DFT results

Compound, Symmetry, Case, Theory, Result
In4AlAsSb4, I-4m2, -, hybrid DFT (HSE06), lattice constant a 4.511 Å; lattice constant c 31.91 Å; density 5.362 g/cm³; mean distance to the nearest neighbour 2.739 Å; mean distance from As to its 4 nearest neighbours 2.689 Å
TiRu2NiAl2, P4mm, -, DFT (r2SCAN), lattice constant a 3.025 Å; lattice constant c 8.719 Å
Mg4Zn4S7Se, P3m1, "Bi substituting for Zn (site 4 of 4), 1 in 12", DFT (r2SCAN), lattice constant a 3.958 Å; lattice constant c 25.98 Å; mean distance from the doped site to its 4 nearest neighbours 2.837 Å; change in volume per atom 2.435 %
Ru2CoCuAl4, -, "(110) thin film, thickness t ≈ 8 Å", DFT (PBEsol), lattice constant a 4.212 Å; lattice constant b 11.43 Å; mean distance to the nearest neighbour 2.476 Å; height between the outermost atoms 6.473 Å